compound & system & functional & remark & total spin-up minus spin-down population of the C atoms [electrons] & total spin-up minus spin-down population of the Mg atoms [electrons] & total spin-up minus spin-down population of the Si atoms [electrons] \\
\hline
4H-SiC & magnesium-on-silicon substitution ($\mathrm{Mg_{Si}}$), 4H polytype, charge -1, spin 1/2, on the quasi-cubic site of Si, about Cs symmetry & PBEsol on HSE06 geometries & a mean over unlike nuclei or directions & 0.89 & 0.04 & 0.07 \\